Relaxed structures from a DFT study of the etch step (*N)2SiF2 + ClF3(g) → (*N)SiF3 + *N(ClF2) (ClF3 breaking the Si-N back bond; once the site has reacted with 1 HF) on amorphous Si3N4 with 4.3 F and 4.3 NH per nm²

They can include metastable forms, forms that only their symmetry keeps from distorting, and reference structures, such as a clean host or a free molecule. Many lattices were held, and may come from another functional. Learned potentials proposed many of the starting structures, and made any amorphous part.

A slab (1 Cl, 9 F, 19 H, 41 N and 31 Si atoms), relaxed in r2SCAN+rVV10 with the first 39 atoms held:
101
Lattice="10.7284 0 0 0.5929 10.8538 0 0 0 25" pbc="T T F"
H 2.188 4.547 6
H 5.754 2.33 6.18
H 10.494 4.261 6.169
H 3.997 7.335 6.398
H 6.981 8.052 6.418
H 3.483 2.948 6.589
H 6.258 10.457 6.727
H 5.228 4.859 6.786
Si 1.007 4.577 6.898
H 1.956 8.568 7.009
H 10.335 1.802 7.179
N 3.734 6.919 7.282
Si 5.192 1.868 7.478
N 3.711 2.662 7.536
N 8.811 6.255 7.483
H 2.967 10.382 7.474
N 5.474 0.144 7.553
H 8.732 0.884 7.606
H 11.187 8.916 7.608
N 0.959 6.191 7.706
Si 7.428 7.49 7.714
N 8.138 0.096 7.828
Si 4.791 5.75 7.882
Si 2.231 7.385 7.867
N 10.335 8.554 8.019
N 1.193 3.546 8.275
Si 10.277 6.88 8.401
N 3.258 10.443 8.433
Si 10.619 2.415 8.501
N 6.178 6.616 8.522
Si 6.697 0.455 8.707
N 6.376 2.136 8.839
Si 2.889 3.427 8.774
Si 9.291 9.658 8.783
Si 8.696 4.95 8.914
N 7.897 8.588 8.904
N 9.094 3.269 8.985
N 3.942 4.813 9.137
N 2.371 7.853 9.543
Si 2.259 0.788 9.641
N 0.539 1.159 9.592
Si 3.497 9.255 9.632
Si 7.465 3.052 9.803
N 9.804 5.967 9.794
N 7.267 4.749 9.857
N 3.07 2.27 10.004
N 4.998 8.628 10.005
Si 6.659 8.912 10.048
Si 6.436 6.203 10.204
N 9.664 10.439 10.305
N 7.119 10.532 10.348
Si 3.938 5.088 10.832
N 3.448 10.553 10.827
Si 10.491 0.293 10.899
Si 1.991 7.073 11.139
N 7.112 7.557 11.054
N 5.026 6.288 11.234
N 2.32 5.323 11.344
N 7.691 2.547 11.424
Si 10.069 5.781 11.455
Si 8.445 10.318 11.523
Si 3.701 2.444 11.598
N 4.69 3.791 11.605
Si 4.712 7.933 11.614
N 0.989 9.801 11.726
N 10.522 4.118 11.803
N 0.401 7.104 11.753
N 4.798 1.261 12.166
N 10.166 1.402 12.162
Si 9.317 2.867 12.194
N 3.062 8.032 12.151
Si 4.509 10.656 12.211
Si 1.443 4.164 12.379
N 8.988 8.866 12.42
Si 6.472 1.771 12.487
H 5.025 4.07 12.523
N 8.753 6.016 12.533
Si 7.961 7.502 12.502
Si 10.688 8.613 12.489
N 5.423 9.232 12.518
N 2.307 2.658 12.632
N 7.385 0.4 12.876
Si 2.202 9.431 12.902
H 10.129 0.952 13.071
H 8.74 5.445 13.37
N 3.23 10.734 13.435
H 5.732 9.149 13.48
F 6.282 2.753 13.727
F 8.927 3.164 13.713
F 1.37 4.822 13.835
F 7.06 7.521 13.83
H 7.997 10.795 13.776
Si 2.229 1.488 13.914
N 0.939 8.818 13.919
F 0.819 1.525 14.63
H 1.068 8.13 14.65
F 3.274 1.919 15.022
F 5.83 9.802 15.47
Cl 4.431 8.831 15.837
F 2.995 7.974 16.207
F 3.756 10.148 16.458

A slab (1 Cl, 9 F, 19 H, 41 N and 31 Si atoms), relaxed in r2SCAN+rVV10 with the first 39 atoms held:
101
Lattice="10.7284 0 0 0.5929 10.8538 0 0 0 25" pbc="T T F"
H 2.188 4.547 6
H 5.754 2.33 6.18
H 10.494 4.261 6.169
H 3.997 7.335 6.398
H 6.981 8.052 6.418
H 3.483 2.948 6.589
H 6.258 10.457 6.727
H 5.228 4.859 6.786
Si 1.007 4.577 6.898
H 1.956 8.568 7.009
H 10.335 1.802 7.179
N 3.734 6.919 7.282
Si 5.192 1.868 7.478
N 3.711 2.662 7.536
N 8.811 6.255 7.483
H 2.967 10.382 7.474
N 5.474 0.144 7.553
H 8.732 0.884 7.606
H 11.187 8.916 7.608
N 0.959 6.191 7.706
Si 7.428 7.49 7.714
N 8.138 0.096 7.828
Si 4.791 5.75 7.882
Si 2.231 7.385 7.867
N 10.335 8.554 8.019
N 1.193 3.546 8.275
Si 10.277 6.88 8.401
N 3.258 10.443 8.433
Si 10.619 2.415 8.501
N 6.178 6.616 8.522
Si 6.697 0.455 8.707
N 6.376 2.136 8.839
Si 2.889 3.427 8.774
Si 9.291 9.658 8.783
Si 8.696 4.95 8.914
N 7.897 8.588 8.904
N 9.094 3.269 8.985
N 3.942 4.813 9.137
N 2.371 7.853 9.543
Si 2.259 0.788 9.641
N 0.539 1.159 9.593
Si 3.498 9.255 9.632
Si 7.465 3.052 9.803
N 9.803 5.968 9.793
N 7.267 4.75 9.858
N 3.071 2.269 10.004
N 4.998 8.627 10.006
Si 6.658 8.911 10.047
Si 6.435 6.203 10.204
N 9.662 10.442 10.304
N 7.117 10.531 10.347
Si 3.937 5.089 10.833
N 3.449 10.553 10.826
Si 10.49 0.295 10.9
Si 1.99 7.073 11.138
N 7.112 7.557 11.053
N 5.025 6.287 11.236
N 2.318 5.323 11.342
N 7.69 2.547 11.424
Si 10.067 5.782 11.455
Si 8.444 10.32 11.521
Si 3.701 2.444 11.597
N 4.689 3.791 11.605
Si 4.71 7.932 11.616
N 0.988 9.802 11.725
N 10.521 4.118 11.801
N 0.4 7.105 11.751
N 4.797 1.261 12.166
N 10.166 1.404 12.164
Si 9.316 2.868 12.194
N 3.06 8.032 12.151
Si 4.508 10.656 12.212
Si 1.441 4.163 12.376
N 8.987 8.867 12.417
Si 6.472 1.771 12.488
H 5.023 4.07 12.524
N 8.752 6.017 12.532
Si 7.96 7.503 12.502
Si 10.687 8.614 12.487
N 5.421 9.232 12.521
N 2.305 2.658 12.629
N 7.387 0.402 12.876
Si 2.201 9.432 12.902
H 10.12 0.95 13.071
H 8.735 5.444 13.368
N 3.229 10.735 13.435
H 5.712 9.146 13.489
F 6.28 2.755 13.726
F 8.925 3.168 13.712
F 1.368 4.821 13.832
F 7.058 7.52 13.829
H 7.983 10.786 13.772
Si 2.228 1.49 13.913
N 0.937 8.818 13.919
F 0.819 1.527 14.631
H 1.065 8.128 14.648
F 3.275 1.922 15.018
F 5.852 9.816 15.456
Cl 4.453 8.88 15.909
F 3.022 8.06 16.365
F 3.811 10.233 16.482

A slab (1 Cl, 9 F, 19 H, 41 N and 31 Si atoms), relaxed in r2SCAN+rVV10 with the first 39 atoms held:
101
Lattice="10.7284 0 0 0.5929 10.8538 0 0 0 25" pbc="T T F"
H 2.188 4.547 6
H 5.754 2.33 6.18
H 10.494 4.261 6.169
H 3.997 7.335 6.398
H 6.981 8.052 6.418
H 3.483 2.948 6.589
H 6.258 10.457 6.727
H 5.228 4.859 6.786
Si 1.007 4.577 6.898
H 1.956 8.568 7.009
H 10.335 1.802 7.179
N 3.734 6.919 7.282
Si 5.192 1.868 7.478
N 3.711 2.662 7.536
N 8.811 6.255 7.483
H 2.967 10.382 7.474
N 5.474 0.144 7.553
H 8.732 0.884 7.606
H 11.187 8.916 7.608
N 0.959 6.191 7.706
Si 7.428 7.49 7.714
N 8.138 0.096 7.828
Si 4.791 5.75 7.882
Si 2.231 7.385 7.867
N 10.335 8.554 8.019
N 1.193 3.546 8.275
Si 10.277 6.88 8.401
N 3.258 10.443 8.433
Si 10.619 2.415 8.501
N 6.178 6.616 8.522
Si 6.697 0.455 8.707
N 6.376 2.136 8.839
Si 2.889 3.427 8.774
Si 9.291 9.658 8.783
Si 8.696 4.95 8.914
N 7.897 8.588 8.904
N 9.094 3.269 8.985
N 3.942 4.813 9.137
N 2.371 7.853 9.543
Si 2.26 0.79 9.641
N 0.542 1.163 9.594
Si 3.494 9.255 9.635
Si 7.466 3.051 9.805
N 9.804 5.967 9.792
N 7.268 4.748 9.858
N 3.074 2.268 10
N 4.995 8.629 10.002
Si 6.658 8.91 10.046
Si 6.436 6.2 10.203
N 9.665 10.448 10.302
N 7.118 10.53 10.343
Si 3.936 5.087 10.832
N 3.446 10.558 10.84
Si 10.492 0.297 10.899
Si 1.988 7.071 11.136
N 7.109 7.555 11.052
N 5.025 6.284 11.232
N 2.317 5.322 11.339
N 7.694 2.545 11.425
Si 10.067 5.783 11.454
Si 8.444 10.327 11.518
Si 3.707 2.441 11.591
N 4.685 3.792 11.608
Si 4.712 7.926 11.611
N 0.399 7.107 11.748
N 0.997 9.803 11.718
N 10.521 4.118 11.798
N 3.062 8.028 12.146
N 4.806 1.263 12.161
N 10.173 1.404 12.165
Si 9.317 2.867 12.194
Si 4.539 10.653 12.203
Si 1.439 4.162 12.369
N 8.986 8.869 12.403
Si 6.48 1.773 12.498
H 5.025 4.068 12.526
N 8.753 6.019 12.531
Si 7.96 7.505 12.5
Si 10.682 8.617 12.482
N 5.425 9.22 12.512
N 2.3 2.648 12.612
N 7.401 0.408 12.878
Si 2.2 9.415 12.898
H 10.088 0.937 13.063
H 8.74 5.452 13.371
H 5.753 9.133 13.467
N 3.252 10.724 13.461
F 6.28 2.768 13.723
F 8.928 3.167 13.711
F 1.376 4.802 13.831
F 7.069 7.536 13.828
H 7.91 10.759 13.753
Si 2.216 1.512 13.907
N 0.929 8.828 13.908
F 0.811 1.516 14.623
H 1.036 8.185 14.681
F 3.26 1.945 15.01
F 5.903 10.552 14.975
Cl 4.338 9.885 15.569
F 2.861 9.207 16.158
F 5.128 9.331 16.914

A slab (1 Cl, 9 F, 19 H, 41 N and 31 Si atoms), relaxed in r2SCAN+rVV10 with the first 39 atoms held:
101
Lattice="10.7284 0 0 0.5929 10.8538 0 0 0 25" pbc="T T F"
H 2.188 4.547 6
H 5.754 2.33 6.18
H 10.494 4.261 6.169
H 3.997 7.335 6.398
H 6.981 8.052 6.418
H 3.483 2.948 6.589
H 6.258 10.457 6.727
H 5.228 4.859 6.786
Si 1.007 4.577 6.898
H 1.956 8.568 7.009
H 10.335 1.802 7.179
N 3.734 6.919 7.282
Si 5.192 1.868 7.478
N 3.711 2.662 7.536
N 8.811 6.255 7.483
H 2.967 10.382 7.474
N 5.474 0.144 7.553
H 8.732 0.884 7.606
H 11.187 8.916 7.608
N 0.959 6.191 7.706
Si 7.428 7.49 7.714
N 8.138 0.096 7.828
Si 4.791 5.75 7.882
Si 2.231 7.385 7.867
N 10.335 8.554 8.019
N 1.193 3.546 8.275
Si 10.277 6.88 8.401
N 3.258 10.443 8.433
Si 10.619 2.415 8.501
N 6.178 6.616 8.522
Si 6.697 0.455 8.707
N 6.376 2.136 8.839
Si 2.889 3.427 8.774
Si 9.291 9.658 8.783
Si 8.696 4.95 8.914
N 7.897 8.588 8.904
N 9.094 3.269 8.985
N 3.942 4.813 9.137
N 2.371 7.853 9.543
Si 2.258 0.788 9.641
N 0.539 1.16 9.593
Si 3.496 9.256 9.636
Si 7.463 3.054 9.804
N 9.804 5.967 9.792
N 7.268 4.752 9.859
N 3.067 2.27 10.005
N 4.999 8.637 10.024
Si 6.66 8.909 10.048
Si 6.434 6.204 10.205
N 9.666 10.443 10.303
N 7.119 10.53 10.349
Si 3.941 5.084 10.834
N 3.443 10.554 10.829
Si 10.493 0.294 10.9
Si 1.99 7.071 11.138
N 7.111 7.558 11.057
N 5.022 6.289 11.226
N 2.32 5.322 11.341
N 7.69 2.551 11.426
Si 10.064 5.784 11.455
Si 8.447 10.319 11.519
Si 3.705 2.445 11.595
N 4.702 3.785 11.597
Si 4.704 7.927 11.627
N 0.399 7.104 11.75
N 0.987 9.804 11.734
N 10.518 4.119 11.799
N 4.796 1.256 12.168
N 10.172 1.407 12.164
Si 9.316 2.868 12.192
N 3.053 8.03 12.152
Si 4.503 10.652 12.216
Si 1.44 4.167 12.369
N 8.988 8.869 12.417
Si 6.471 1.773 12.487
H 4.994 4.087 12.526
N 8.752 6.021 12.535
Si 7.956 7.507 12.509
Si 10.685 8.612 12.486
N 2.313 2.67 12.637
N 5.405 9.22 12.559
N 7.394 0.406 12.871
Si 2.2 9.428 12.91
H 10.109 0.946 13.066
H 8.726 5.441 13.365
N 3.225 10.738 13.439
H 5.546 9.078 13.555
F 6.279 2.734 13.744
F 8.926 3.164 13.713
F 1.344 4.829 13.828
F 7.075 7.533 13.845
H 8 10.788 13.764
Si 2.224 1.49 13.908
N 0.933 8.809 13.922
F 4.495 5.355 14.12
F 0.822 1.543 14.637
H 1.055 8.096 14.631
F 3.276 1.935 15.016
Cl 3.687 4.881 15.601
F 3.098 6.383 15.643
F 2.839 4.567 17.038

A slab (1 Cl, 9 F, 19 H, 41 N and 31 Si atoms), relaxed in r2SCAN+rVV10 with the first 39 atoms held:
101
Lattice="10.7284 0 0 0.5929 10.8538 0 0 0 25" pbc="T T F"
H 2.188 4.547 6
H 5.754 2.33 6.18
H 10.494 4.261 6.169
H 3.997 7.335 6.398
H 6.981 8.052 6.418
H 3.483 2.948 6.589
H 6.258 10.457 6.727
H 5.228 4.859 6.786
Si 1.007 4.577 6.898
H 1.956 8.568 7.009
H 10.335 1.802 7.179
N 3.734 6.919 7.282
Si 5.192 1.868 7.478
N 3.711 2.662 7.536
N 8.811 6.255 7.483
H 2.967 10.382 7.474
N 5.474 0.144 7.553
H 8.732 0.884 7.606
H 11.187 8.916 7.608
N 0.959 6.191 7.706
Si 7.428 7.49 7.714
N 8.138 0.096 7.828
Si 4.791 5.75 7.882
Si 2.231 7.385 7.867
N 10.335 8.554 8.019
N 1.193 3.546 8.275
Si 10.277 6.88 8.401
N 3.258 10.443 8.433
Si 10.619 2.415 8.501
N 6.178 6.616 8.522
Si 6.697 0.455 8.707
N 6.376 2.136 8.839
Si 2.889 3.427 8.774
Si 9.291 9.658 8.783
Si 8.696 4.95 8.914
N 7.897 8.588 8.904
N 9.094 3.269 8.985
N 3.942 4.813 9.137
N 2.371 7.853 9.543
Si 2.259 0.788 9.643
N 0.539 1.159 9.591
Si 3.497 9.256 9.631
Si 7.465 3.052 9.803
N 9.805 5.965 9.792
N 7.267 4.75 9.858
N 3.068 2.27 10.006
N 4.998 8.63 10.012
Si 6.659 8.91 10.046
Si 6.434 6.202 10.204
N 9.662 10.444 10.302
N 7.117 10.53 10.347
Si 3.938 5.086 10.834
N 3.446 10.551 10.827
Si 10.491 0.294 10.897
Si 1.99 7.069 11.14
N 7.109 7.557 11.053
N 5.024 6.287 11.238
N 2.32 5.321 11.345
N 7.691 2.546 11.424
Si 10.068 5.779 11.454
Si 8.444 10.32 11.519
Si 3.699 2.442 11.6
N 4.691 3.788 11.604
Si 4.712 7.933 11.619
N 0.988 9.799 11.719
N 10.522 4.116 11.803
N 0.4 7.103 11.75
N 4.796 1.257 12.167
N 10.168 1.401 12.162
Si 9.318 2.865 12.194
N 3.059 8.025 12.164
Si 4.503 10.653 12.217
Si 1.442 4.162 12.382
N 8.985 8.867 12.412
Si 6.471 1.77 12.486
H 5.028 4.066 12.522
N 8.752 6.016 12.529
Si 7.958 7.502 12.501
Si 10.683 8.613 12.48
N 5.413 9.226 12.544
N 2.308 2.658 12.636
N 7.39 0.403 12.873
Si 2.193 9.437 12.904
H 10.129 0.949 13.07
H 8.74 5.449 13.368
N 3.221 10.736 13.434
H 5.603 9.109 13.537
F 6.281 2.751 13.727
F 8.926 3.161 13.713
F 1.367 4.823 13.835
F 7.06 7.511 13.826
H 7.995 10.787 13.767
Si 2.228 1.488 13.92
N 0.926 8.817 13.915
F 0.817 1.526 14.635
H 1.042 8.102 14.623
F 3.275 1.913 15.025
Cl 3.859 7.852 15.6
F 5.225 8.919 15.577
F 2.479 6.847 15.757
F 3.625 8.314 17.126

A slab (1 Cl, 9 F, 19 H, 41 N and 31 Si atoms), relaxed in r2SCAN+rVV10 with the first 39 atoms held:
101
Lattice="10.7284 0 0 0.5929 10.8538 0 0 0 25" pbc="T T F"
H 2.188 4.547 6
H 5.754 2.33 6.18
H 10.494 4.261 6.169
H 3.997 7.335 6.398
H 6.981 8.052 6.418
H 3.483 2.948 6.589
H 6.258 10.457 6.727
H 5.228 4.859 6.786
Si 1.007 4.577 6.898
H 1.956 8.568 7.009
H 10.335 1.802 7.179
N 3.734 6.919 7.282
Si 5.192 1.868 7.478
N 3.711 2.662 7.536
N 8.811 6.255 7.483
H 2.967 10.382 7.474
N 5.474 0.144 7.553
H 8.732 0.884 7.606
H 11.187 8.916 7.608
N 0.959 6.191 7.706
Si 7.428 7.49 7.714
N 8.138 0.096 7.828
Si 4.791 5.75 7.882
Si 2.231 7.385 7.867
N 10.335 8.554 8.019
N 1.193 3.546 8.275
Si 10.277 6.88 8.401
N 3.258 10.443 8.433
Si 10.619 2.415 8.501
N 6.178 6.616 8.522
Si 6.697 0.455 8.707
N 6.376 2.136 8.839
Si 2.889 3.427 8.774
Si 9.291 9.658 8.783
Si 8.696 4.95 8.914
N 7.897 8.588 8.904
N 9.094 3.269 8.985
N 3.942 4.813 9.137
N 2.371 7.853 9.543
Si 2.259 0.788 9.642
N 0.539 1.159 9.591
Si 3.497 9.255 9.633
Si 7.465 3.052 9.803
N 9.805 5.965 9.793
N 7.268 4.75 9.859
N 3.068 2.271 10.006
N 4.998 8.629 10.011
Si 6.659 8.91 10.047
Si 6.435 6.203 10.205
N 9.662 10.444 10.303
N 7.117 10.531 10.347
Si 3.938 5.088 10.833
N 3.449 10.554 10.827
Si 10.492 0.292 10.897
Si 1.99 7.073 11.139
N 7.113 7.556 11.052
N 5.026 6.287 11.238
N 2.32 5.323 11.344
N 7.695 2.545 11.423
Si 10.069 5.78 11.455
Si 8.444 10.321 11.521
Si 3.701 2.444 11.599
N 4.691 3.79 11.603
Si 4.709 7.933 11.62
N 0.989 9.797 11.717
N 10.524 4.117 11.804
N 0.4 7.104 11.753
N 4.798 1.26 12.167
N 10.171 1.401 12.163
Si 9.32 2.865 12.194
N 3.059 8.03 12.154
Si 4.509 10.655 12.214
Si 1.444 4.165 12.381
N 8.985 8.868 12.417
Si 6.473 1.773 12.486
H 5.027 4.069 12.521
N 8.753 6.017 12.53
Si 7.959 7.502 12.502
Si 10.685 8.614 12.486
N 5.419 9.228 12.535
N 2.309 2.66 12.635
N 7.39 0.405 12.876
Si 2.199 9.434 12.899
H 10.123 0.945 13.069
H 8.738 5.445 13.367
N 3.228 10.735 13.435
H 5.653 9.126 13.518
F 6.283 2.761 13.722
F 8.928 3.162 13.713
F 1.37 4.825 13.836
F 7.061 7.513 13.828
H 7.97 10.778 13.765
Si 2.229 1.489 13.916
N 0.933 8.827 13.916
F 0.821 1.528 14.636
H 1.05 8.157 14.664
F 3.277 1.915 15.023
F 5.694 9.52 15.533
Cl 4.197 8.762 15.985
F 2.679 8.122 16.455
F 3.723 10.186 16.552

A slab (1 Cl, 9 F, 19 H, 41 N and 31 Si atoms), relaxed in r2SCAN+rVV10 with the first 39 atoms held:
101
Lattice="10.7284 0 0 0.5929 10.8538 0 0 0 25" pbc="T T F"
H 2.188 4.547 6
H 5.754 2.33 6.18
H 10.494 4.261 6.169
H 3.997 7.335 6.398
H 6.981 8.052 6.418
H 3.483 2.948 6.589
H 6.258 10.457 6.727
H 5.228 4.859 6.786
Si 1.007 4.577 6.898
H 1.956 8.568 7.009
H 10.335 1.802 7.179
N 3.734 6.919 7.282
Si 5.192 1.868 7.478
N 3.711 2.662 7.536
N 8.811 6.255 7.483
H 2.967 10.382 7.474
N 5.474 0.144 7.553
H 8.732 0.884 7.606
H 11.187 8.916 7.608
N 0.959 6.191 7.706
Si 7.428 7.49 7.714
N 8.138 0.096 7.828
Si 4.791 5.75 7.882
Si 2.231 7.385 7.867
N 10.335 8.554 8.019
N 1.193 3.546 8.275
Si 10.277 6.88 8.401
N 3.258 10.443 8.433
Si 10.619 2.415 8.501
N 6.178 6.616 8.522
Si 6.697 0.455 8.707
N 6.376 2.136 8.839
Si 2.889 3.427 8.774
Si 9.291 9.658 8.783
Si 8.696 4.95 8.914
N 7.897 8.588 8.904
N 9.094 3.269 8.985
N 3.942 4.813 9.137
N 2.371 7.853 9.543
N 0.525 1.134 9.582
Si 3.489 9.255 9.64
Si 2.241 0.79 9.664
Si 7.474 3.046 9.802
N 9.792 5.965 9.78
N 7.271 4.741 9.859
N 4.994 8.637 10.002
Si 6.66 8.907 10.048
N 3.001 2.299 10.077
Si 6.447 6.195 10.199
N 9.657 10.446 10.315
N 7.11 10.532 10.348
Si 3.956 5.083 10.819
Si 10.493 0.275 10.918
N 3.415 10.551 10.88
N 7.123 7.548 11.039
Si 1.971 7.053 11.075
N 2.313 5.339 11.24
N 5.044 6.276 11.224
N 7.725 2.514 11.412
Si 10.029 5.785 11.437
Si 8.435 10.322 11.532
N 4.745 3.782 11.558
Si 4.716 7.912 11.6
Si 3.679 2.488 11.669
N 11.107 7.099 11.685
N 0.98 9.763 11.729
N 10.507 4.122 11.761
N 3.059 7.944 12.103
N 4.772 1.271 12.201
N 10.211 1.395 12.181
Si 9.34 2.845 12.195
Si 4.549 10.635 12.213
Si 1.409 4.304 12.313
N 8.964 8.865 12.422
Si 6.475 1.777 12.483
H 5.103 4.106 12.455
N 8.741 6.024 12.535
Si 7.929 7.503 12.514
Si 10.651 8.578 12.468
N 5.451 9.196 12.51
N 2.416 2.975 12.817
N 7.368 0.401 12.882
Si 2.178 9.253 12.853
H 10.527 1.082 13.096
H 8.724 5.442 13.364
H 5.504 9.056 13.525
N 3.257 10.479 13.458
F 6.316 2.801 13.689
F 8.96 3.178 13.707
F 1.25 5.133 13.686
F 7.04 7.501 13.835
H 7.955 10.784 13.775
N 0.927 8.683 13.892
Si 2.956 3.267 14.435
F 3.846 4.579 14.449
H 1.039 7.924 14.552
F 3.943 2.137 14.902
Cl 3.362 10.495 15.096
F 1.468 0.864 15.205
F 4.706 9.228 15.184
F 1.846 3.438 15.519

A slab (1 Cl, 9 F, 19 H, 41 N and 31 Si atoms), relaxed in r2SCAN+rVV10 with the first 39 atoms held:
101
Lattice="10.7284 0 0 0.5929 10.8538 0 0 0 25" pbc="T T F"
H 2.188 4.547 6
H 5.754 2.33 6.18
H 10.494 4.26 6.169
H 3.997 7.335 6.398
H 6.981 8.052 6.418
H 3.483 2.948 6.589
H 6.258 10.457 6.727
H 5.228 4.858 6.786
Si 1.007 4.578 6.898
H 1.956 8.568 7.009
H 10.335 1.802 7.178
N 3.734 6.919 7.282
Si 5.192 1.868 7.478
N 3.711 2.662 7.536
N 8.811 6.255 7.483
H 2.967 10.382 7.474
N 5.474 0.144 7.553
H 8.732 0.884 7.606
H 11.187 8.916 7.608
N 0.959 6.191 7.706
Si 7.428 7.49 7.714
N 8.138 0.096 7.828
Si 4.791 5.75 7.882
Si 2.231 7.385 7.867
N 10.335 8.554 8.019
N 1.193 3.546 8.276
Si 10.277 6.88 8.401
N 3.258 10.443 8.433
Si 10.619 2.415 8.501
N 6.178 6.616 8.522
Si 6.696 0.455 8.708
N 6.376 2.136 8.84
Si 2.89 3.427 8.774
Si 9.291 9.658 8.783
Si 8.696 4.95 8.914
N 7.897 8.588 8.904
N 9.094 3.269 8.985
N 3.942 4.813 9.137
N 2.371 7.853 9.543
N 0.529 1.135 9.583
Si 3.496 9.257 9.64
Si 2.239 0.779 9.656
Si 7.466 3.048 9.804
N 9.788 5.975 9.782
N 7.271 4.743 9.856
N 4.996 8.623 9.985
N 3.014 2.287 10.052
Si 6.661 8.913 10.058
Si 6.452 6.198 10.198
N 9.676 10.417 10.318
N 7.125 10.539 10.347
Si 3.949 5.082 10.826
Si 10.488 0.284 10.927
N 3.427 10.555 10.869
N 7.138 7.545 11.039
Si 1.974 7.081 11.09
N 5.047 6.269 11.224
N 2.311 5.354 11.261
N 7.681 2.535 11.422
Si 10.018 5.818 11.44
Si 8.448 10.312 11.535
Si 3.701 2.437 11.622
N 4.688 3.781 11.611
Si 4.712 7.904 11.586
N 11.112 7.121 11.702
N 10.481 4.156 11.769
N 1.008 9.815 11.799
N 3.065 7.97 12.114
N 4.752 1.249 12.227
N 10.122 1.409 12.154
Si 9.294 2.871 12.187
Si 4.509 10.607 12.245
Si 1.37 4.341 12.31
N 8.988 8.867 12.435
N 5.491 9.194 12.444
Si 6.459 1.757 12.502
N 8.739 6.037 12.549
Si 7.943 7.517 12.516
Si 10.681 8.605 12.503
H 4.965 4.065 12.552
N 2.27 2.839 12.655
N 7.316 0.355 12.872
Si 2.215 9.299 12.931
H 10.686 1.273 12.998
H 8.724 5.442 13.368
H 5.782 9.072 13.408
N 3.366 10.404 13.577
F 6.331 2.725 13.748
F 8.928 3.226 13.697
F 1.296 5.058 13.735
H 7.565 0.053 13.802
F 7.045 7.54 13.839
N 0.947 8.681 13.932
Cl 2.438 2.636 14.292
F 0.921 1.628 14.435
F 3.891 3.687 14.415
H 1.067 7.908 14.575
Si 3.861 10.274 15.185
F 5.432 10.474 15.23
F 3.542 8.84 15.755
F 2.669 0.451 16.201
